Simulation summary

Co2Sn5 (space group C2/c) by DFT (r2SCAN) => imaginary dielectric function ε$_{2}$ (interband only) at 0.5 eV 55, imaginary dielectric function ε$_{2}$ (interband only) at 0.75 eV 39, imaginary dielectric function ε$_{2}$ (interband only) at 1 eV 36, imaginary dielectric function ε$_{2}$ (interband only) at 1.25 eV 31, imaginary dielectric function ε$_{2}$ (interband only) at 1.5 eV 31, imaginary dielectric function ε$_{2}$ (interband only) at 2 eV 30
NdPdZn (space group P-62m) by DFT (r2SCAN) => imaginary dielectric function ε$_{2}$ (interband only) at 0.5 eV 99, imaginary dielectric function ε$_{2}$ (interband only) at 0.75 eV 57, imaginary dielectric function ε$_{2}$ (interband only) at 1 eV 39, imaginary dielectric function ε$_{2}$ (interband only) at 1.25 eV 22, imaginary dielectric function ε$_{2}$ (interband only) at 1.5 eV 18, imaginary dielectric function ε$_{2}$ (interband only) at 2 eV 15
Sr$_{2}$Zn$_{4}$Sn$_{3}$Bi (space group P$\bar{4}$m2) by DFT (r2SCAN) => imaginary dielectric function ε$_{2}$ (interband only) at 0.5 eV 30, imaginary dielectric function ε$_{2}$ (interband only) at 0.75 eV 21, imaginary dielectric function ε$_{2}$ (interband only) at 1 eV 16, imaginary dielectric function ε$_{2}$ (interband only) at 1.25 eV 11, imaginary dielectric function ε$_{2}$ (interband only) at 1.5 eV 13, imaginary dielectric function ε$_{2}$ (interband only) at 2 eV 29
NbV$_{2}$Ga$_{2}$ (space group C2/m) by DFT (r2SCAN) => imaginary dielectric function ε$_{2}$ (interband only) at 3 eV 19, imaginary dielectric function ε$_{2}$ (interband only) at 5 eV 10
Sc$_{2}$MgAg$_{3}$ (space group P4/mmm) by DFT (r2SCAN) => imaginary dielectric function ε$_{2}$ (interband only) at 0.5 eV 56, imaginary dielectric function ε$_{2}$ (interband only) at 0.75 eV 36, imaginary dielectric function ε$_{2}$ (interband only) at 1 eV 18, imaginary dielectric function ε$_{2}$ (interband only) at 1.25 eV 13, imaginary dielectric function ε$_{2}$ (interband only) at 1.5 eV 13, imaginary dielectric function ε$_{2}$ (interband only) at 2 eV 10
Ni$_{6}$PtSb (space group P$\bar{6}$m2) by DFT (r2SCAN) => imaginary dielectric function ε$_{2}$ (interband only) at 0.5 eV 106, imaginary dielectric function ε$_{2}$ (interband only) at 0.75 eV 70, imaginary dielectric function ε$_{2}$ (interband only) at 1 eV 49, imaginary dielectric function ε$_{2}$ (interband only) at 1.25 eV 38, imaginary dielectric function ε$_{2}$ (interband only) at 1.5 eV 31, imaginary dielectric function ε$_{2}$ (interband only) at 2 eV 22
La2Ni4As3P (space group P-4m2) by DFT (r2SCAN) => imaginary dielectric function ε$_{2}$ (interband only) at 0.5 eV 52, imaginary dielectric function ε$_{2}$ (interband only) at 0.75 eV 45, imaginary dielectric function ε$_{2}$ (interband only) at 1 eV 28, imaginary dielectric function ε$_{2}$ (interband only) at 1.25 eV 19, imaginary dielectric function ε$_{2}$ (interband only) at 1.5 eV 15, imaginary dielectric function ε$_{2}$ (interband only) at 2 eV 14
Ca$_{2}$Ag$_{4}$Zn$_{3}$In (space group P$\bar{4}$m2) by DFT (r2SCAN) => imaginary dielectric function ε$_{2}$ (interband only) at 0.5 eV 153, imaginary dielectric function ε$_{2}$ (interband only) at 0.75 eV 51, imaginary dielectric function ε$_{2}$ (interband only) at 1 eV 28, imaginary dielectric function ε$_{2}$ (interband only) at 1.25 eV 22, imaginary dielectric function ε$_{2}$ (interband only) at 1.5 eV 21, imaginary dielectric function ε$_{2}$ (interband only) at 2 eV 7.3
ZrNbW14 (space group Cmmm) by DFT (r2SCAN) => imaginary dielectric function ε$_{2}$ (interband only) at 3 eV 20, imaginary dielectric function ε$_{2}$ (interband only) at 5 eV 21
CdBiSb (space group P1) by r2SCAN+rVV10 => imaginary dielectric function ε$_{2}$ (interband only) at 3 eV 11, imaginary dielectric function ε$_{2}$ (interband only) at 5 eV 4.7
Nb2VSi2 (space group P4/mbm) by DFT (r2SCAN) => imaginary dielectric function ε$_{2}$ (interband only) at 0.5 eV 70, imaginary dielectric function ε$_{2}$ (interband only) at 0.75 eV 53, imaginary dielectric function ε$_{2}$ (interband only) at 1 eV 45, imaginary dielectric function ε$_{2}$ (interband only) at 1.25 eV 35, imaginary dielectric function ε$_{2}$ (interband only) at 1.5 eV 30, imaginary dielectric function ε$_{2}$ (interband only) at 2 eV 21
Sr$_{3}$Zn$_{2}$Sb$_{4}$ (space group C2/m) by r2SCAN+rVV10 => imaginary dielectric function ε$_{2}$ (interband only) at 0.5 eV 2.1, imaginary dielectric function ε$_{2}$ (interband only) at 0.75 eV 1.6, imaginary dielectric function ε$_{2}$ (interband only) at 1 eV 2.1, imaginary dielectric function ε$_{2}$ (interband only) at 1.25 eV 2.5, imaginary dielectric function ε$_{2}$ (interband only) at 1.5 eV 2.7, imaginary dielectric function ε$_{2}$ (interband only) at 2 eV 5.7
TaNbRu (space group P3m1) by DFT (r2SCAN) => imaginary dielectric function ε$_{2}$ (interband only) at 0.5 eV 28, imaginary dielectric function ε$_{2}$ (interband only) at 0.75 eV 31, imaginary dielectric function ε$_{2}$ (interband only) at 1 eV 35, imaginary dielectric function ε$_{2}$ (interband only) at 1.25 eV 41, imaginary dielectric function ε$_{2}$ (interband only) at 1.5 eV 51, imaginary dielectric function ε$_{2}$ (interband only) at 2 eV 45
Ca$_{2}$NiAsN (space group P4/mmm) by DFT (r2SCAN) => imaginary dielectric function ε$_{2}$ (interband only) at 0.5 eV 12, imaginary dielectric function ε$_{2}$ (interband only) at 0.75 eV 7.9, imaginary dielectric function ε$_{2}$ (interband only) at 1 eV 7.6, imaginary dielectric function ε$_{2}$ (interband only) at 1.25 eV 3.8, imaginary dielectric function ε$_{2}$ (interband only) at 1.5 eV 2.6, imaginary dielectric function ε$_{2}$ (interband only) at 2 eV 2.5
HfAu$_{2}$Zn (space group P6$_{3}$/mmc) by DFT (r2SCAN) => imaginary dielectric function ε$_{2}$ (interband only) at 3 eV 18, imaginary dielectric function ε$_{2}$ (interband only) at 5 eV 9.3
Ba$_{2}$CuAgAu$_{6}$ (space group C2/m) by DFT (r2SCAN) => imaginary dielectric function ε$_{2}$ (interband only) at 3 eV 8.3, imaginary dielectric function ε$_{2}$ (interband only) at 5 eV 5.0